Simulation summary

formula & space group & system & functional & remark & result \\
\hline
CuO (copper monoxide) & P4$_{2}$/mmc, no. 131 & substitutional Mo impurity at the Cu site, 1 in 16 & GGA-PBEsol & doubtful: the cells may be in different spin or electronic states, so their differences needn't come from the stated change & total spin moment m$_{s}$ of the cell 0.231 μB \\
AcCN$_{2}$F & P2$_{1}$/m, no. 11 & substitutional Sb impurity at the C site, 1 in 6 & SCAN+rVV10 & - & total spin moment m$_{s}$ of the cell 1 μB; maximum site-projected spin moment 0.281 μB \\
FrMnF$_{3}$ & Pm-3m, no. 221 & substitutional Fe impurity at the Mn site, 1 in 6 & MGGAC & - & total spin moment m$_{s}$ of the cell 0.971 μB; maximum site-projected spin moment 4.645 μB \\
GeSi$_{5}$ & P-6m2, no. 187 & substitutional As impurity at the Si site (site 2 of 5), 1 in 40 & mBEEF & doubtful: the moment doesn't fit the electron count, so bands are partly filled on this k-mesh & total spin moment m$_{s}$ of the cell 0.777 μB; maximum site-projected spin moment 0.035 μB \\
Ga2Al4AsSb5 & P3m1 & Pb substituting for Al (site 2 of 4), 1 in 16 & r²SCAN & doubtful: the moment doesn't fit the electron count, so bands are partly filled on this k-mesh & total spin moment m$_{s}$ of the cell 0.556 μB; maximum site-projected spin moment 0.063 μB \\
MgY$_{2}$HfO$_{6}$ & P2$_{1}$/c, no. 14 & substitutional P impurity at the O site (site 3 of 3), 1 in 24 & TM & - & total spin moment m$_{s}$ of the cell 1 μB; maximum site-projected spin moment 0.306 μB \\
Ba2SrB2O6 & C2/m & neutral Li interstitial, 33-atom cell & r²SCAN & - & total spin moment m$_{s}$ of the cell 1 μB; maximum site-projected spin moment 0.065 μB \\
CsHgAlF$_{6}$ & P312, no. 149 & neutral F monovacancy, 27-atom cell & GGA-PBEsol & - & total spin moment m$_{s}$ of the cell 1 μB; maximum site-projected spin moment 0.286 μB \\
Y5Ru2O12 & C2/m & Rh substituting for Ru, 1 in 4 & mBEEF & - & total spin moment m$_{s}$ of the cell 9 μB; maximum site-projected spin moment 2.022 μB \\
NaLiSn$_{2}$Br$_{6}$ & R3, no. 146 & substitutional Al impurity at the Sn site (site 1 of 2), 1 in 6 & PBEsol+D3 & - & total spin moment m$_{s}$ of the cell 1 μB; maximum site-projected spin moment 0.606 μB \\
ζ-diniobium pentoxide & - & substitutional Ge impurity at the Nb site, 1 in 8 & mBEEF & - & total spin moment m$_{s}$ of the cell 1 μB; maximum site-projected spin moment 0.715 μB \\
BeAg2SiS4 & I-4 & silicon-site antimony (SbSi), sublattice concentration 1/5 & r²SCAN & - & total spin moment m$_{s}$ of the cell 1 μB; maximum site-projected spin moment 0.131 μB \\
LiZn$_{2}$AlO$_{4}$ & I-42m, no. 121 & neutral Zn monovacancy, 40-atom cell & r²SCAN & - & total spin moment m$_{s}$ of the cell 2 μB; maximum site-projected spin moment 0.320 μB \\
sinoite (disilicon dinitride oxide) & - & substitutional Ir impurity at the Si site, 1 in 24 & PBEsol+SOC & - & total spin moment m$_{s}$ of the cell 0.950 μB; maximum site-projected spin moment 0.496 μB; highest atom-resolved orbital moment m$_{L}$ in absolute value 0.017 μB \\
Sc2MnTiO6 & R3 & Cr substituting for Mn, 1 in 4 & HSE & - & total spin moment m$_{s}$ of the cell 19 μB; maximum site-projected spin moment 4.286 μB \\
Ba$_{2}$SrCl$_{6}$ & Immm, no. 71 & substitutional Sc impurity at the Sr site, 1 in 4 & AM05 & - & total spin moment m$_{s}$ of the cell 1 μB; maximum site-projected spin moment 0.889 μB \\
In$_{2}$Al$_{2}$PAs$_{3}$ & P-4m2, no. 115 & substitutional Si impurity at the P site, 1 in 4 & r²SCAN+D3(BJ)-ATM & doubtful & total spin moment m$_{s}$ of the cell 0.268 μB; maximum site-projected spin moment 0.066 μB \\
Sr$_{5}$SSe$_{4}$ & I4/mmm, no. 139 & neutral Sr monovacancy (next to 4 S and 2 Se), 30-atom cell & GGA-PBEsol & doubtful: the moment doesn't fit the electron count, so bands are partly filled on this k-mesh & total spin moment m$_{s}$ of the cell 1.307 μB; maximum site-projected spin moment 0.497 μB \\
NaAg$_{2}$SbBr$_{6}$ & R3, no. 146 & neutral Cu at an interstitial site, 30-atom cell & r²SCAN+D3(BJ) & - & total spin moment m$_{s}$ of the cell 1 μB; maximum site-projected spin moment 0.424 μB \\
CrPd9Au2 & P4/mmm & Zn substituting for Au, 1 in 4 & GGA-PBEsol & not the ground state; doubtful & total spin moment m$_{s}$ of the cell 5.735 μB \\
Ba$_{2}$NiTe$_{4}$O$_{10}$Cl$_{2}$ & P-1, no. 2 & substitutional As impurity at the O site (site 5 of 5), 1 in 20 & GGA-PBEsol & - & total spin moment m$_{s}$ of the cell 3 μB; maximum site-projected spin moment 1.490 μB \\
Hf$_{3}$Sn$_{2}$S$_{2}$Se$_{8}$ & P-3m1, no. 164 & neutral Se monovacancy (site 4 of 4), 45-atom cell & rVV10 & doubtful & total spin moment m$_{s}$ of the cell 0.191 μB; maximum site-projected spin moment 0.028 μB \\
rock-salt strontium monoxide & - & substitutional Ag impurity at the Sr site, 1 in 16 & HSE & doubtful & total spin moment m$_{s}$ of the cell 1 μB; maximum site-projected spin moment 0.193 μB \\
Ge$_{2}$PtS$_{2}$Te$_{2}$ & - & neutral Ge monovacancy in a sheet, 35-atom cell & r²SCAN & - & total spin moment m$_{s}$ of the cell 0.000 μB; maximum site-projected spin moment 0.000 μB \\